Simulation summary

tetragonal CoPtCuAl₅ (#99); r2SCAN; calculated band-gap energy: 0.00 eV